compound	case	functional	energy of the highest occupied molecular orbital [eV]	LUMO energy (may be a diffuse state) [eV]	continuum solvation free energy ΔG_solv [kJ/mol]	dipole moment relative to the centre of mass [D]
aqueous [Fe(NH3)2(OH)(H2O)2]⁺	trigonal bipyramidal, quintet	ωB97M-V/SMD//B3LYP-D4 with no outer waters	-8.336	0.585	-314.6	6.72